{"compound": "Co₂ReSi", "space_group": "Fm3̄m", "method": "DFT-PBEsol", "calculated density [g/cc]": 11.80, "mean nearest-neighbour (NN) spacing [Å]": 2.476, "unit cell dimension a [Å]": 5.718, "average distance from the Re site to its 8 nearest neighbors [Å]": 2.476}
{"compound": "Pt₂SnS₃Se₃", "space_group": "P3m1", "system": "(0001) in-plane biaxial strain of -0.8%", "method": "rev-vdW-DF2", "calculated min. direct gap [eV]": 0.991}
{"compound": "Al₅NiAgBa", "space_group": "C2/m", "method": "DFT-r2SCAN", "unit cell dimension a [Å]": 8.364, "b [Å]": 10.21, "c [Å]": 8.348, "calculated density [g/cc]": 4.684, "mean nearest-neighbour (NN) spacing [Å]": 2.562, "conventional unit cell angle β [deg]": 119.3}
{"compound": "Pt₆CaB₂", "space_group": "P6/mmm", "system": "external pressure of 1.5 GPa", "method": "rMS-RPBEl", "cell volume per atom [Å³ per atom]": 16.1}
{"compound": "C₆H₁₂AgN₂O₈", "space_group": "P1̄", "method": "HSE06+D3(BJ)", "near-Fermi-level density of states (DOS, window half-width ≈ 0.4 eV) [states/eV per atom]": 0.096}
{"compound": "Co₂PdGe₂", "space_group": "P4/mbm", "method": "rSCAN", "near-Fermi-level density of states (DOS, window half-width ≈ 0.2 eV) [states/eV per atom]": 0.552}
{"compound": "MnRbCl₃", "space_group": "Pm3̄m", "method": "DFT-HSE06", "largest local magnetic moment (spin contribution) [μ_B]": 4.537, "experiment": "MnRbCl3 (phase not stated): ordered moment 3.9 μB (for Mn, 4.2 K, from (100)+(003)+(101) magnetic lines, neutron diffraction)"}
{"compound": "PbNiLi₂O₄", "space_group": "P2/m", "method": "DFT-PBEsol", "net magnetization [μB/atom]": 0.25}